crystal; space group; system; theory; remark; result
monoclinic zirconia; -; defect pair of La replacing Zr and Cl replacing O (La_Zr–Cl_O), lowest formation energy configuration for each q; r²SCAN; not checked against measurements; "relaxation volume (charge -1, Fermi level at the valence band top) 17.4 Å³; relaxation volume (charge -1, Fermi level at the conduction band bottom) 17.3 Å³"
sapphire (alumina); -; defect pair of Zn replacing Al and Cl replacing O (Zn_Al–Cl_O), lowest formation energy configuration for each q; DD-r2SCAN; not checked against measurements; "relaxation volume (charge 0) 15.8 Å³; slope of the formation energy with tensile biaxial strain in the (001) plane (charge 0) -443 meV/%; slope of the formation energy with tensile strain under uniaxial stress along [100] (charge 0, minimum over orientations) -169 meV/%; slope of the formation energy with tensile strain under uniaxial stress along [100] (charge 0, maximum over orientations) -134 meV/%"
Cu2O; Pn-3m; vacancy of O next to interstitial H, in its lowest form at each charge; DD-r2SCAN; not checked against measurements; "relaxation volume (charge -1, Fermi level at the valence band top) -16.9 Å³; relaxation volume (charge -1, Fermi level at the conduction band bottom) -20.2 Å³; slope of the formation energy with tensile biaxial strain in the (001) plane (charge -1, Fermi level at the valence band top, minimum over orientations) 20 meV/%; slope of the formation energy with tensile biaxial strain in the (001) plane (charge -1, Fermi level at the valence band top, maximum over orientations) 60 meV/%; slope of the formation energy with tensile strain under uniaxial stress along [110] (charge -1, Fermi level at the valence band top, minimum over orientations) 4 meV/%; slope of the formation energy with tensile strain under uniaxial stress along [110] (charge -1, Fermi level at the valence band top, maximum over orientations) 29 meV/%"
titanium (Ti); P6₃/mmc, no. 194; S bound to a monovacancy, nearest neighbors of S: 10 Ti; r²SCAN; rough, from a coarse k-mesh; relaxation volume -5.5 Å³
wurtzite gallium nitride; -; defect pair of an interstitial H atom and Mn replacing Ga (Hᵢ–Mn_Ga), lowest formation energy configuration for each q; HSE06; not checked against measurements; "relaxation volume (charge 0) 9.2 Å³; slope of the formation energy with tensile biaxial strain in the (001) plane (charge 0) -171 meV/%; slope of the formation energy with tensile strain under uniaxial stress along [100] (charge 0) -58 meV/%"
quartz (silica); P3₂21, no. 154; defect pair of Al replacing Si and Al replacing Si (Al_Si–Al_Si), lowest formation energy configuration for each q; r²SCAN; not checked against measurements; "relaxation volume (charge 0) 22.0 Å³; slope of the formation energy with tensile biaxial strain in the (001) plane (charge 0) -141 meV/%; slope of the formation energy with tensile strain under uniaxial stress along [100] (charge 0, minimum over orientations) -81 meV/%; slope of the formation energy with tensile strain under uniaxial stress along [100] (charge 0, maximum over orientations) -15 meV/%"
w-aluminum nitride; -; defect pair of Be replacing Al and Be replacing Al (Be_Al–Be_Al), lowest formation energy configuration for each q; r²SCAN; "the pair may not be bound; not checked against measurements"; "relaxation volume (charge -2, Fermi level at the valence band top) -7.3 Å³; relaxation volume (charge -2, Fermi level at the conduction band bottom) -20.8 Å³; slope of the formation energy with tensile biaxial strain in the (001) plane (charge -2, Fermi level at the valence band top) -72 meV/%; slope of the formation energy with tensile strain under uniaxial stress along [100] (charge -2, Fermi level at the valence band top, minimum over orientations) -31 meV/%; slope of the formation energy with tensile strain under uniaxial stress along [100] (charge -2, Fermi level at the valence band top, maximum over orientations) -23 meV/%"
C; Fd-3m; Pt on C's site, in its lowest form at each charge; HSE06; the spin is unsure; "relaxation volume (charge 0) 14.2 Å³; slope of the formation energy with tensile biaxial strain in the (001) plane (charge 0, minimum over orientations) -883 meV/%; slope of the formation energy with tensile biaxial strain in the (001) plane (charge 0, maximum over orientations) -656 meV/%; slope of the formation energy with tensile strain under uniaxial stress along [110] (charge 0, minimum over orientations) -614 meV/%; slope of the formation energy with tensile strain under uniaxial stress along [110] (charge 0, maximum over orientations) -260 meV/%"
ZB indium phosphide; -; interstitial Ga atom (Gaᵢ), at the global minimum of its migration energy profile; HSE06; the same calculation in r2SCAN missed its lab check; "relaxation volume (charge +1, Fermi level at the valence band top) 21.9 Å³; relaxation volume (charge +1, Fermi level at the conduction band bottom) 36.0 Å³"
zinc-blende GaAs; F-43m; Au on Ga's site, in its lowest form at each charge; DD-r2SCAN; -; "relaxation volume (charge -1, Fermi level at the valence band top) 4.2 Å³; relaxation volume (charge -1, Fermi level at the conduction band bottom) -14.0 Å³; slope of the formation energy with tensile biaxial strain in the (001) plane (charge -1, Fermi level at the valence band top, minimum over orientations) -91 meV/%; slope of the formation energy with tensile biaxial strain in the (001) plane (charge -1, Fermi level at the valence band top, maximum over orientations) 12 meV/%; slope of the formation energy with tensile strain under uniaxial stress along [110] (charge -1, Fermi level at the valence band top, minimum over orientations) -45 meV/%; slope of the formation energy with tensile strain under uniaxial stress along [110] (charge -1, Fermi level at the valence band top, maximum over orientations) 6 meV/%"
C-type yttrium oxide; -; defect pair of F replacing O and Ca replacing Y (F_O–Ca_Y), lowest formation energy configuration for each q; r²SCAN; not checked against measurements; "relaxation volume (charge -1, Fermi level at the valence band top) 4.9 Å³; relaxation volume (charge -1, Fermi level at the conduction band bottom) 0.5 Å³"
zinc blende silicon carbide; -; defect pair of B replacing C and Al replacing Si (B_C–Al_Si), lowest formation energy configuration for each q; HSE06; not checked against measurements; "relaxation volume (charge 0) 8.3 Å³; slope of the formation energy with tensile biaxial strain in the (001) plane (charge 0) -160 meV/%; slope of the formation energy with tensile strain under uniaxial stress along [110] (charge 0, minimum over orientations) -130 meV/%; slope of the formation energy with tensile strain under uniaxial stress along [110] (charge 0, maximum over orientations) -39 meV/%"
VN; P-6m2; interstitial Cl, most stable site, Cl takes a site of N and pushes that atom out, Cl next to 6 V and 9 N, host N displaced off the lattice sites; r²SCAN; rough, from a coarse k-mesh; relaxation volume 20.7 Å³